Computed values

CaLaPd5P2 (P4/mmm), Ba substituting for Ca, 1 in 4 | r2SCAN+SOC (remark: doubtful: it includes the strain energy of another functional's geometry) | substitution energy 1.35 eV
Al1 Cu1 Dy1 (#189) | HSEsol | density of states within about 0.2 eV of the Fermi level 0.449 states/eV per atom | spin polarisation near the Fermi level -5.01 % | largest spin moment on one atom 5.088 μB
Hf1 N2 Zr1(010) surface (#12), 6.3 Å thin film | WC | work function 3.78 eV
CaNi2Ga2 (P4/nmm), (100) surface, 8.2 Å film | PBEsol | work function 3.94 eV
B1 Co6 Ta2 (#225) | PBEsol (remark: without LO-TO splitting) | highest zone-center phonon frequency 707 cm⁻¹
LiYbO₂ (lithium ytterbium oxide), (001)-oriented slab, approximately 7 Å thick | HSE06 (remark: doubtful; 4f levels left out) | calculated smallest direct gap 4.037 eV
V2Ni13 (P-1) | optPBE-vdW (remark: doubtful: it includes the strain energy of another functional's geometry) | formation energy -0.12 eV per atom
Al1 Ge1 Sc1 (#129), neutral native Sc interstitial, 24-site supercell, all Δμ = 0 relative to the elemental phases | TM (remark: doubtful: it includes the strain energy of another functional's geometry) | formation energy 4.48 eV
VNbCSn (P-6m2), (11-20) surface, 7.9 Å film | r2SCAN+D3(BJ)-ATM | surface energy 2.26 J/m²
Ga4 In3 O12 Sc1 (#12) | HSE06 | energy of mixing from InGaO3 and ScGaO3 in the P63/mmc structure 7.083 meV/atom
LiO₂ (lithium superoxide) (#61) | r2SCAN | formation energy -0.98 eV per atom
NiCuAl3 (R3m), (11-20) surface, 8.3 Å film | PBEsol | density of states within about 0.2 eV of the Fermi level 0.488 states/eV per atom